low-density a-InGaZnO4 model with ρ = 5.53 g·cm⁻³, In atom (bonded to 5 O; 3.66 Å from the defect) at an O vacancy holding two H (charge 0; as two H on metals; the missing O was bonded to 2 In and 2 Zn; nearest metals In at 2.0 Å, Zn at 2.2 Å, In at 2.3 Å, Zn at 2.5 Å and Zn at 3.5 Å) by r2SCAN meta-GGA (remark: such values missed their lab check, which had only other elements; a learned potential made the glass) => quadrupole coupling C_Q of ¹¹⁵In 230 MHz, field-gradient asymmetry η 0.83